First-principles data

- Sc2VInN (space group P4/mmm), neutral In vacancy, 30-atom cell: PBEsol density of states within about 0.4 eV of the Fermi level 0.693 states/eV per atom, spin polarisation near the Fermi level -19.23 %, net spin moment of the cell 7.56 μB, largest spin moment on one atom 0.944 μB
- AgZn2AlS4 (space group I-42m), Au_{Zn}, 1 in 8: r²SCAN calculated widest gap near the Fermi level 1.866 eV, calculated gap between filled and empty levels 0.089 eV